Simulation summary

triclinic W2MoTe4 (tungsten molybdenum telluride) (P-1) by r2SCAN+rVV10 → E_form -0.14 eV atom⁻¹
K2Au (P63/mmc) by r2SCAN+rVV10 → E_form -0.08 eV atom⁻¹
triclinic TlBa6Sr6(O2)13 (P-1) by r2SCAN → E_form -1.92 eV atom⁻¹
tetragonal calcium titanate (I4/mcm) by r2SCAN → E_form -3.43 eV atom⁻¹ [measured: CaTiO3 (Pnma): formation enthalpy -1660.6 kJ/mol (298 K)]